Q: What does r2SCAN + Landauer transport give for the Σ41 (443)[1-10] symmetric tilt grain boundary in bcc W (remark: this method missed its lab check; may not be converged)?
A: The area-specific resistance is 1.73 fΩ m², the mean electron reflectance is 59.3 % and the Landauer conductance per unit area is 0.3424 ×10¹⁵ S/m².

Q: What does PBEsol + Landauer transport give for the Σ29 (423)[11-2] symmetric tilt grain boundary in fcc Ir (remark: the same calculation in r2SCAN missed its lab check)?
A: The area-specific resistance is 0.528 fΩ m², the mean electron reflectance is 51.1 % and the Landauer conductance per unit area is 0.9678 ×10¹⁵ S/m².

Task: estimate the r2SCAN + Landauer transport result for the Σ11 (332)[1-10] symmetric tilt grain boundary in rock-salt TiN (remark: this method missed its lab check on pure metals' clean boundaries; may not be converged).
Answer: area-specific resistance 1.12 fΩ m², mean electron reflectance 59.4 % and Landauer conductance per unit area 0.5322 ×10¹⁵ S/m²

Task: estimate the r2SCAN + Landauer transport result for the asymmetric 48.2° grain boundary (5 -7 1)/(-1 -1 1) (Σ15) in CsCl-type IrAl (remark: this method missed its lab check on pure metals' clean boundaries; may not be converged).
Answer: area-specific resistance 8.04 fΩ m², mean electron reflection probability for incidence from the (5 -7 1) grain 72.0 %, mean electron reflection probability for incidence from the (-1 -1 1) grain 70.6 % and Landauer conductance per unit area 0.08868 ×10¹⁵ S/m²

Task: estimate the PBEsol + Landauer transport result for the Σ53 (6-41)[11-2] symmetric tilt grain boundary in fcc Cu (remark: the same calculation in r2SCAN missed its lab check; may depend on the cell's size).
Answer: area-specific resistance 0.0959 fΩ m², mean electron reflectance 10.0 % and Landauer conductance per unit area 1.045 ×10¹⁵ S/m²

Q: What does r2SCAN + Landauer transport give for the Σ5 (210)[001] symmetric tilt grain boundary in CsCl-type NiAl (remark: this method missed its lab check on pure metals' clean boundaries)?
A: The area-specific resistance is 0.816 fΩ m², the mean electron reflectance is 45.3 % and the Landauer conductance per unit area is 0.5558 ×10¹⁵ S/m².

Q: What does PBEsol + Landauer transport give for the Σ9 (221)[1-10] symmetric tilt grain boundary in CsCl-type RuAl (remark: the same calculation in r2SCAN missed its lab check on pure metals' clean boundaries)?
A: The area-specific resistance is 0.809 fΩ m², the mean electron reflectance is 52.7 % and the Landauer conductance per unit area is 0.6513 ×10¹⁵ S/m².

Q: What does PBEsol + Landauer transport give for the symmetric tilt grain boundary in hcp Hf with tilt axis [1-210] and grain boundary plane (10-12) (remark: the same calculation in r2SCAN missed its lab check)?
A: The area-specific resistance is 1.07 fΩ m², the mean electron reflectance is 37.8 % and the Landauer conductance per unit area is 0.3515 ×10¹⁵ S/m².

Task: estimate the LAK + Landauer transport result for the symmetric tilt grain boundary in hcp Ru with tilt axis [1-210] and grain boundary plane (30-35) (remark: the same calculation in r2SCAN missed its lab check).
Answer: area-specific resistance 0.661 fΩ m², mean electron reflectance 53.2 % and Landauer conductance per unit area 0.8041 ×10¹⁵ S/m²

Task: estimate the PBEsol + Landauer transport result for the (311) twin boundary in MoSi<sub>2</sub> with the C11b structure (remark: the same calculation in r2SCAN missed its lab check on pure metals' clean boundaries; sensitive to the cell, as the crystal has few channels).
Answer: area-specific resistance 12.4 fΩ m², mean electron reflectance 60.7 % and Landauer conductance per unit area 0.04913 ×10¹⁵ S/m²

Q: What does LAK + Landauer transport give for the Σ17 (334)[1-10] symmetric tilt grain boundary in bcc Nb (remark: the same calculation in r2SCAN missed its lab check)?
A: The area-specific resistance is 0.524 fΩ m², the mean electron reflectance is 49.2 % and the Landauer conductance per unit area is 0.9386 ×10¹⁵ S/m².

Q: What does PBEsol+SOC + Landauer transport give for the (101)[010] symmetric tilt GB in C11b-structure WSi<sub>2</sub> (remark: the same calculation in r2SCAN missed its lab check on pure metals' clean boundaries; sensitive to the cell, as the crystal has few channels)?
A: The area-specific resistance is 3.13 fΩ m², the mean electron reflectance is 32.0 % and the Landauer conductance per unit area is 0.1023 ×10¹⁵ S/m².

Task: estimate the PBEsol+SOC + Landauer transport result for the Σ21 (4-21)[11-2] symmetric tilt grain boundary in fcc Au (remark: the same calculation in r2SCAN missed its lab check).
Answer: area-specific resistance 0.292 fΩ m², mean electron reflectance 20.5 % and Landauer conductance per unit area 0.7020 ×10¹⁵ S/m²

Q: What does PBEsol + Landauer transport give for the asymmetric 90° grain boundary (1 0 0)/(0 1 0) in δ-Ni2Si (remark: the same calculation in r2SCAN missed its lab check on pure metals' clean boundaries; a form of nearly equal energy has another resistance; may not be converged)?
A: The area-specific resistance is 2.28 fΩ m², the mean electron reflection probability for incidence from the (1 0 0) grain is 61.1 %, the mean electron reflection probability for incidence from the (0 1 0) grain is 59.6 % and the Landauer conductance per unit area is 0.2643 ×10¹⁵ S/m².

Task: estimate the LAK + Landauer transport result for the junction of (001)-oriented rock-salt TiC with (111)-oriented face-centered cubic rhodium (bottom-up sequence, lattice matching 10:15 (surface cells), largest strain 1%, in-plane rotation of close-packed rows 4° per successive crystal) (remark: the same calculation in r2SCAN missed its lab check on sharp joins of pure metals; an idealized interface).
Answer: area-specific resistance 3.42 fΩ m², mean electron reflectivity (incidence from the lower TiC) 38.4 %, mean electron reflectance for downward incidence from the upper Rh 91.5 % and Landauer conductance per unit area 0.1901 ×10¹⁵ S/m²

Task: estimate the PBEsol+SOC + Landauer transport result for the Σ35 (513)[11-2] symmetric tilt grain boundary in bcc Ta (remark: the same calculation in r2SCAN missed its lab check; may depend on the cell's size).
Answer: area-specific resistance 0.955 fΩ m², mean electron reflectance 62.8 % and Landauer conductance per unit area 0.6574 ×10¹⁵ S/m²

Q: What does PBEsol+SOC + Landauer transport give for the symmetric tilt grain boundary in hcp Os with tilt axis [1-100] and grain boundary plane (11-26) (remark: the same calculation in r2SCAN missed its lab check)?
A: The area-specific resistance is 0.823 fΩ m², the mean electron reflectance is 54.0 % and the Landauer conductance per unit area is 0.6565 ×10¹⁵ S/m².

Task: estimate the LAK + Landauer transport result for the (-9 16 -7)/(-1 1 0) asymmetric tilt grain boundary with a 25.9° misorientation about [111] in fcc Rh (remark: the same calculation in r2SCAN missed its lab check).
Answer: area-specific resistance 0.412 fΩ m², mean electron reflection probability for incidence from the (-9 16 -7) grain 48.7 %, mean electron reflection probability for incidence from the (-1 1 0) grain 49.5 % and Landauer conductance per unit area 1.190 ×10¹⁵ S/m²

Task: estimate the LAK + Landauer transport result for the hcp Ru(0001) / δ-Ni2Si(010) junction (bottom-up sequence, lattice matching 11:2 (surface cells), largest strain 1.8%, in-plane rotation of close-packed rows 1° per successive crystal) (remark: the same calculation in r2SCAN missed its lab check on sharp joins of pure metals; an idealized interface).
Answer: area-specific resistance 1.53 fΩ m², 1 − T̄ for electrons incident from the lower Ru (T̄ = mean transmission probability) 77.3 %, mean electron reflection probability, upper Ni<sub>2</sub>Si side 41.0 % and Landauer conductance per unit area 0.3865 ×10¹⁵ S/m²

Task: estimate the r2SCAN + Landauer transport result for the Σ59 (7-13)[11-2] symmetric tilt grain boundary in CsCl-type RhAl (remark: this method missed its lab check on pure metals' clean boundaries; may not be converged).
Answer: area-specific resistance 3.74 fΩ m², mean electron reflectance 62.3 % and Landauer conductance per unit area 0.1665 ×10¹⁵ S/m²

Task: estimate the r2SCAN + Landauer transport result for the fcc Cu(111) / 7 atomic planes of Ta-terminated rock-salt TaN(111) / 4 atomic planes of hcp Ru(0001) / fcc Cu(111) junction (listed from the bottom up, matched at 13:9:12:13 surface cells, strained by up to 1.6%, each crystal's close-packed rows turned from the last one's by 14° then 30° then 16°, the two leads aligned) (remark: this method missed its lab check on sharp joins of pure metals; an idealized interface; a lower structure may exist).
Answer: area-specific resistance 2.66 fΩ m², mean electron reflectance 74.7 % and Landauer conductance per unit area 0.2809 ×10¹⁵ S/m²